Simulation summary

Rb₂AgCuBr₄Cl₂ [I4/mmm], tellurium on the chlorine site, 1 out of 8 by DFT (PBEsol) (remark: doubtful) -> total spin magnetic moment of the cell 0.487 Bohr magnetons, largest single-site spin moment (m_max) 0.108 Bohr magnetons
ordered Sn₀.₅Ge₁.₅SiN₄ [R3̄m], gallium on the silicon site, 1 out of 4 by DFT (PBEsol) (remark: doubtful: the moment doesn't fit the electron count, so bands are partly filled on this k-mesh) -> total spin magnetic moment of the cell 0.887 Bohr magnetons, largest single-site spin moment (m_max) 0.098 Bohr magnetons
ScCoBN [P4/nmm], neutral cobalt-on-scandium antisite, 32-atom supercell by DFT (LDA) (remark: doubtful) -> total spin magnetic moment of the cell 2.233 Bohr magnetons
ordered Ga₀.₈₇₅Al₀.₁₂₅As [P3m1], iron on the gallium site (site 2 of 7), 1 out of 21 by DFT (r2SCAN) -> total spin magnetic moment of the cell 4.999 Bohr magnetons, largest single-site spin moment (m_max) 3.594 Bohr magnetons